Computed values

| Formula | Symmetry | Case | Theory | Remark | Result |
|---|---|---|---|---|---|
| NH$_{4}$AsO$_{2}$ (ammonium metaarsenite) | #14 | valence-band holes | r²SCAN + SOC | - | Seebeck coefficient at 300 K and a carrier concentration of 1e+18 cm⁻³ 688 μV/K; Seebeck coefficient at 300 K and a carrier concentration of 1e+19 cm⁻³ 490 μV/K; Seebeck coefficient at 300 K and a carrier concentration of 1e+20 cm⁻³ 295 μV/K; Seebeck coefficient at 300 K and a carrier concentration of 1e+21 cm⁻³ 118 μV/K |
| MgBa$_{3}$Si$_{2}$ | #72 | 300 K | r²SCAN | - | frequency ω at which the normalized cumulative κ$_{L}$ reaches 50% 33 cm-1; frequency ω at which the normalized cumulative κ$_{L}$ reaches 90% 77 cm-1 |
| B1 yttrium bismuthide | - | - | r²SCAN + SOC | The undoped crystal's own electrons and holes change the coefficient by 10 μV/K or more up to 10²¹ per cm³ at 300 K, up to 10²¹ at 600 K and up to 10²¹ at 900 K, and the second set's often at heavier doping and lower temperature too. Those values, of which some even have their sign reversed, hang on the overlap, and on giving electrons and holes the same relaxation time. r2SCAN can close a real gap. HSE06 gives these bands no gap | intrinsic Seebeck coefficient at 300 K -7 μV/K; intrinsic Seebeck coefficient at 600 K -13 μV/K; intrinsic Seebeck coefficient at 900 K -19 μV/K |
| Cu2SiSe2S | Cmc21 | - | r²SCAN | - | maximum phonon frequency 464 cm-1; highest LO phonon frequency at Γ 464 cm-1; first moment of the normalized phonon density of states 197 cm-1; Debye temperature from the mean phonon frequency 379 K; widest phononic band gap 67 cm-1; zero-point energy 36.7 meV atom⁻¹ |
| V$_{4}$Bi$_{6}$SrO$_{20}$ | #2 | - | r²SCAN | - | energy above hull (E$_{hull}$) 0.0 meV atom⁻¹; E$_{coh}$ per atom 5.04 eV/atom; mass per unit volume 6.70 g/cm3; DFT+SOC formation energy -2.014 eV/atom |
| B20 cobalt monogermanide | - | - | r²SCAN | - | average second-order on-site IFC of Co atoms 149 N/m; average second-order on-site IFC of Ge atoms 173 N/m |
| ZnCuAgGeTe$_{4}$ | #82 | valence-band holes | r²SCAN + SOC | The undoped crystal's own electrons and holes change the coefficient by 10 μV/K or more up to 10²⁰ per cm³ at 300 K, up to 10²⁰ at 600 K and up to 10²⁰ at 900 K, and the second set's often at heavier doping and lower temperature too. Those values, of which some even have their sign reversed, hang on the overlap, and on giving electrons and holes the same relaxation time. r2SCAN can close a real gap. HSE06 gives these bands a gap of 0.19 eV | Seebeck coefficient at 300 K and a carrier concentration of 1e+18 cm⁻³ -6 μV/K; Seebeck coefficient at 300 K and a carrier concentration of 1e+19 cm⁻³ -4 μV/K; Seebeck coefficient at 300 K and a carrier concentration of 1e+20 cm⁻³ 18 μV/K; Seebeck coefficient at 300 K and a carrier concentration of 1e+21 cm⁻³ 35 μV/K |
| Ba$_{3}$Te$_{2}$Se | #164 | 600 K | r²SCAN+rVV10 | - | κ$_{ph}$ ∥ a 2.2 W m-1 K-1; lattice thermal conductivity along the b axis 2.2 W m-1 K-1; phonon thermal conductivity parallel to c 2.5 W m-1 K-1 |